1. Ta3Nb3As3SbP2 (C2): r2SCAN+SOC (remark: doubtful: it includes the strain energy of another functional's geometry) energy of mixing from TaNbAsP and TaNbAsSb in the Imm2 structure 44.26 meV/atom
2. Ta3Nb3As3Sb2P (C2): optPBE-vdW energy of mixing from TaNbAsP and TaNbAsSb in the Imm2 structure 37.26 meV/atom